formula; space group; case; functional; remark; atomic spin population (Voronoi partitioning) [electrons]
monoclinic HfO2; P21/c; C on O's site next to Lu on Hf's site, charge +2, spin 1/2, on the O site with 3 Hf at a mean 2.08 Å, about C1 symmetry, nucleus: Lu with 6 O at 2.13 to 2.28 Å and 1 C at 2.65 Å, part of the defect, 2.65 Å from the atom with the most spin; PBEsol on HSE06 geometries; -; 0.002
HfZrO4; Pc; Al on Zr's site next to W on Hf's site, polar orthorhombic phase, Hf and Zr in alternate (001) planes, charge -3, spin 1, about C1 symmetry, nucleus: Zr with 7 O at 2.04 to 2.29 Å, 3.44 Å from the atom with the most spin; r2SCAN on HSE06 geometries; -; 0.013
4H-SiC; -; pair made of Sc replacing Si and a Si antisite on the C site (Sc_Si–Si_C), 4H polytype, charge 0, spin 1/2, on the quasi-cubic site of C and the quasi-cubic site of Si, about C3v symmetry, nucleus: Si with 4 C at 1.88 to 1.96 Å, 6.77 Å from the atom with the most spin; r2SCAN on HSE06 geometries; -; 0.007
cubic Y2O3; Ia-3; Si on Y's site next to a vacancy of Y, charge -1, spin 1/2, on the Y site with 6 O at a mean 2.28 Å and the Y site with 6 O at a mean 2.28 Å, about C1 symmetry, nucleus: Y with 6 O at 2.20 to 2.55 Å, 2.21 Å from the atom with the most spin; r2SCAN on HSE06 geometries; this charge is never the stable one; -0.008